Task: estimate the SevenNet-l3i5 (machine-learned potential) result for SnGeSiO6 (space group #149).
Answer: average volume per atom 10.0 Å3/atom

Q: What does HSE06 give for Y2TeSe (space group P4mm)?
A: The near-Fermi-level density of states (DOS, window half-width ≈ 0.2 eV) is 0.405 states/eV per atom and the avg. Fermi velocity v_F is 6.050 10⁵ m/s.

Q: What does SOGGA give for Ga2Al4P3As3 (space group P-4m2)?
A: The conduction-band effective mass is 0.29 m_e.

Task: estimate the PBEsol result for Nb6VPt (space group #200).
Answer: minimum optical phonon frequency ω_min at the Γ point (imaginary modes negative) 115.5 cm⁻¹, electron-phonon interaction constant lambda 0.847 and electron mean free path at 300 K 1.565 nm

Q: What does HSE06 give for LaScNi2Sn2 (space group #164) (under 3 GPa)?
A: The calculated band gap is 0.00 eV.

Task: estimate the MS1 result for LaRh2AsP (space group #107).
Answer: ΔH_f -1.03 eV/atom

Q: What does r2SCAN give for LiBa2NbO6 (space group #225) (remark: doubtful: a missing or small moment may come from starting with too little spin, or none)?
A: The near-Fermi-level density of states (DOS, window half-width ≈ 0.2 eV) is 1.260 states/eV per atom.

Task: estimate the r2SCAN result for CuNO3 (copper(I) nitrate) (space group #167).
Answer: ΔH_f -0.29 eV/atom

Q: What does MS0 give for GaAl2BP4 (space group Amm2)?
A: The ΔH_f is -0.46 eV/atom.

Q: What does rVV10 give for Hg2Te2Se3S (space group #8) ((001) in-plane biaxial strain of +0.75%)?
A: The energy relative to the unstrained structure is 0.877 meV per atom and the mean in-plane stress (negative in compression) is 0.661 GPa.

Q: What does rVV10 give for laitakarite (Bi4Se3) (space group #166) (uniaxial strain ε = -4.5% along [1-100])?
A: The energy relative to the unstrained structure is 7.998 meV per atom and the tension-positive uniaxial stress is -1.863 GPa.

Q: What does r2SCAN give for FePtNi2 (space group F222)?
A: The average volume per atom is 12.2 Å3/atom.